Computed values

* MnB (I4_1/amd): DFT-r2SCAN calculated density 6.50 g/cc, cohesive energy 5.17 eV per atom, DOS at the Fermi level 0.287 per eV per atom; vs experimental value: MnB (orthorhombic, Pnma): density 6.45 g/cm³ (298 K)
* Cs4Mn3F13 (P4/mmm): DFT-HSE06 calculated direct band gap 2.68 eV
* NaBaLuCl6 (R3): DFT-PBE calculated density 3.04 g/cc, formation energy with respect to competing phases 27 meV/atom, cohesive energy 4.02 eV per atom
* SrGe(BO3)2 (R-3): DFT-PBE formation energy from the elements -2.37 eV per atom